Compound; Symmetry; Theory; net spin moment [μB per atom]
La3MnFe8; R3m, No. 160; DFT (r2SCAN); 1.81